* Tl2SiS3 (space group P-1), antisite thallium on the sulfur sublattice, on the 2i (0.13, 0.51, 0.23) site: HSE06 (remark: further charges may be stable) transition level ε(+3/+1) measured from the VBM 0.80 eV, transition level ε(+3/+1) measured down from the CBM 1.84 eV, transition level ε(+1/0) measured from the VBM 1.94 eV, transition level ε(+1/0) measured down from the CBM 0.70 eV, transition level ε(0/−1) measured from the VBM 2.04 eV, transition level ε(0/−1) measured down from the CBM 0.60 eV
* HfO2 (space group Pca21), As on Hf's site: r2SCAN with HSE06 band edges transition level ε(+1/−1) measured from the VBM 2.39 eV, transition level ε(+1/−1) measured down from the CBM 3.69 eV
* Y2MoO3(SeO3)3 (space group P-1), Mo on Y's site, site 2i at 0.2 0.18 0.17: HSE06 transition level ε(0/−1) measured from the VBM 3.32 eV, transition level ε(0/−1) measured down from the CBM 0.86 eV, transition level ε(−1/−2) measured from the VBM 3.85 eV, transition level ε(−1/−2) measured down from the CBM 0.33 eV
* rhombohedral BiI3, vacancy on the bismuth sublattice: r2SCAN+rVV10 with HSE06 band edges transition level ε(+1/0) measured from the VBM 0.96 eV, transition level ε(+1/0) measured down from the CBM 2.12 eV, transition level ε(0/−1) measured from the VBM 0.97 eV, transition level ε(0/−1) measured down from the CBM 2.12 eV, transition level ε(−1/−3) measured from the VBM 1.28 eV, transition level ε(−1/−3) measured down from the CBM 1.80 eV
* Ge7Si9 (space group Pm), vacancy on the silicon sublattice, on the 1a site, fractional coordinates 0.13, 0, 0.12: DD-RSH-CAM (remark: further charges may be stable) transition level ε(−1/−2) measured from the VBM 0.77 eV, transition level ε(−1/−2) measured down from the CBM 0.14 eV
* Mg2Te2O7 (space group Cm), vacancy on the oxygen sublattice, at (0.39, 0.19, 0.68) on the 4b Wyckoff position: DD-RSH-CAM (remark: From another starting structure this defect rearranged the whole cell, so a lower form exists, its energies are upper limits, and its levels may be wrong) transition level ε(+2/0) measured from the VBM 2.89 eV, transition level ε(+2/0) measured down from the CBM 3.27 eV
* In2AlAs3 (space group I-4m2), tin atom occupying an indium lattice site: DD-RSH-CAM transition level ε(+1/0) measured from the VBM 1.25 eV, transition level ε(+1/0) measured down from the CBM 0.00 eV
* Sr2Bi2O7 (space group Imma), lithium atom occupying a strontium lattice site, on the 4a site, fractional coordinates 0, 0, 0: r2SCAN with HSE06 band edges transition level ε(+1/0) measured from the VBM 0.66 eV, transition level ε(+1/0) measured down from the CBM 1.01 eV, transition level ε(0/−1) measured from the VBM 0.70 eV, transition level ε(0/−1) measured down from the CBM 0.96 eV
* MgCdSe2 (space group R3m), antisite cadmium on the selenium sublattice, on the 3a site, fractional coordinates 0, 0, 0.88: r2SCAN+rVV10 with HSE06 band edges transition level ε(+2/+1) measured from the VBM 1.42 eV, transition level ε(+2/+1) measured down from the CBM 0.89 eV, transition level ε(+1/0) measured from the VBM 1.49 eV, transition level ε(+1/0) measured down from the CBM 0.82 eV
* Ba2BiInSe5 (space group Cmc2_1), nitrogen atom occupying a selenium lattice site, on the 4a site, fractional coordinates 0, 0.04, 0.63: DD-RSH-CAM (remark: further charges may be stable) transition level ε(0/−1) measured from the VBM 0.67 eV, transition level ε(0/−1) measured down from the CBM 1.36 eV
* Cu2MgGeTe4 (space group I-42m), Cu vacancy: r2SCAN+rVV10 with HSE06 band edges transition level ε(0/−1) measured from the VBM 0.05 eV, transition level ε(0/−1) measured down from the CBM 0.83 eV
* wurtzite AlN, pair made of a beryllium atom occupying an aluminum lattice site and a beryllium atom occupying an aluminum lattice site: r²SCAN (remark: the host may rearrange around Be_Al–Be_Al(+1)) transition level ε(+1/−1) measured from the VBM 0.19 eV
* 4H-SiC (space group P63mc), Fe on C's site, site 2a at 0 0 0.19: r2SCAN with HSE06 band edges transition level ε(+3/+2) measured from the VBM 0.28 eV, transition level ε(+3/+2) measured down from the CBM 2.86 eV, transition level ε(+2/+1) measured from the VBM 1.06 eV, transition level ε(+2/+1) measured down from the CBM 2.08 eV, transition level ε(+1/0) measured from the VBM 1.74 eV, transition level ε(+1/0) measured down from the CBM 1.40 eV
* BiSb3Te6 (space group Cm), vacancy on the tellurium sublattice, on the 2a site, fractional coordinates 0.77, 0, 0.59: r2SCAN+rVV10 with HSE06 band edges (remark: further charges may be stable) transition level ε(+2/0) measured from the VBM 0.32 eV, transition level ε(+2/0) measured down from the CBM 0.20 eV
* PbTiO3 (space group C2/c), Ni on Ti's site, site 4e at 0 0.7 0.25: r2SCAN with HSE06 band edges (remark: further charges may be stable) transition level ε(0/−1) measured from the VBM 1.56 eV, transition level ε(0/−1) measured down from the CBM 2.29 eV, transition level ε(−1/−2) measured from the VBM 1.74 eV, transition level ε(−1/−2) measured down from the CBM 2.12 eV, transition level ε(−2/−4) measured from the VBM 3.49 eV, transition level ε(−2/−4) measured down from the CBM 0.36 eV
* Ag2CdSiSe2S2 (space group C2), vacancy on the selenium sublattice: r2SCAN with HSE06 band edges transition level ε(+2/0) measured from the VBM 0.60 eV, transition level ε(+2/0) measured down from the CBM 1.11 eV
* 2H-MoSe2, niobium atom occupying a molybdenum lattice site: r2SCAN+rVV10 with HSE06 band edges (remark: The perfect crystal gains by a distortion that a defect or a carrier set off in another calculation, so it is probably unstable at 0 K, and these numbers are for the undistorted form) transition level ε(0/−1) measured from the VBM 0.09 eV, transition level ε(0/−1) measured down from the CBM 1.39 eV
* HgBeSe2 (space group I-42d), beryllium self-interstitial: HSE06 (remark: further charges may be stable) transition level ε(+2/+1) measured from the VBM 1.82 eV, transition level ε(+2/+1) measured down from the CBM 0.04 eV, transition level ε(+1/0) measured from the VBM 1.86 eV, transition level ε(+1/0) measured down from the CBM 0.00 eV
* c-Si, pair made of arsenic at a substitutional site and carbon at an interstitial site: HSE06 transition level ε(+1/0) measured from the VBM 0.68 eV, transition level ε(+1/0) measured down from the CBM 0.46 eV, transition level ε(0/−1) measured from the VBM 0.82 eV, transition level ε(0/−1) measured down from the CBM 0.33 eV
* C (space group Fd-3m), In on C's site: r2SCAN with HSE06 band edges transition level ε(+2/+1) measured from the VBM 0.08 eV, transition level ε(+2/+1) measured down from the CBM 5.22 eV, transition level ε(+1/0) measured from the VBM 0.97 eV, transition level ε(+1/0) measured down from the CBM 4.33 eV, transition level ε(0/−1) measured from the VBM 1.84 eV, transition level ε(0/−1) measured down from the CBM 3.46 eV
* BaHfN2 (space group P4/nmm), vacancy on the hafnium sublattice: HSE06 transition level ε(−1/−3) measured from the VBM 1.17 eV, transition level ε(−1/−3) measured down from the CBM 1.11 eV, transition level ε(−3/−4) measured from the VBM 1.73 eV, transition level ε(−3/−4) measured down from the CBM 0.56 eV
* YScO3 (space group Ibca), vacancy on the yttrium sublattice, 8d site (0.25, 0.03, 0): HSE06 (remark: further charges may be stable) transition level ε(−1/−3) measured from the VBM 1.94 eV, transition level ε(−1/−3) measured down from the CBM 3.70 eV
* SnGeTe2 (space group Pnma), vacancy on the tellurium sublattice: HSE06 (remark: further charges may be stable) transition level ε(+2/0) measured from the VBM 0.20 eV, transition level ε(+2/0) measured down from the CBM 0.40 eV
* Hg2Ge2AsP3 (space group C2), As vacancy: r2SCAN with HSE06 band edges transition level ε(0/−1) measured from the VBM 0.01 eV, transition level ε(0/−1) measured down from the CBM 0.48 eV